Calculated properties

Crystal & System & Functional & Result \\
\hline
transition state of the gas-phase silylation Mo(CH2CHCH2)Cp(CO)2 + SiH4 → Mo(SiH3)Cp(CO)2 + CH3CHCH2 & reaction path with spin multiplicity 1 & ωB97X-D3(BJ) & breaking molybdenum–carbon bond distance 2.38 Å; Mayer bond order of the breaking Mo–C bond 0.75; breaking hydrogen–silicon bond distance 1.79 Å; Mayer bond order of the breaking H–Si bond 0.35; Mo-Si distance (forming bond) 2.58 Å; Mayer bond order of the forming Mo-Si bond 0.64 \\
gaseous Mo(nPr)F5 & - & PBE0-D3(BJ) & Mo-C internuclear separation (center-ligand) 2.135 Å; Mo-F internuclear separation (center-ligand) 1.837 Å; IAO atomic charge at the Mo centre 2.16 e; q$_{Bader}$(Mo), central atom 2.91 e \\
the reactant complex of the gas-phase reaction Mo(MeCp)(CO)2(NO) + SiH(NH2)3 → MoH(CO)2(NO) + Si(NH2)3(cyclo[C(CH3)CHCHCHCH]) & singlet; second reactant: a molecular model of a hydride on nitride; surface modeled: silicon nitride & ωB97X-D3(BJ) & r(Mo–C) of the scissile bond 2.33 Å; Mo–C Mayer BO (bond cleaved in the reaction) 1.80; r(Si–H) of the scissile bond 1.49 Å; Si–H Mayer BO (bond cleaved in the reaction) 0.95; separation of the molybdenum and hydrogen atoms between which the reaction forms a bond 3.77 Å; Mayer bond order for the molybdenum–hydrogen bond established in the course of the reaction 0.00 \\